Simulation summary

compound, space group, functional, remark, formation energy [eV/atom]
Fe1 Ir6 Ti1, P-6m2, r²SCAN, not the ground state, -0.39
PdAuAg2, P-3m1, TM, -, 0.39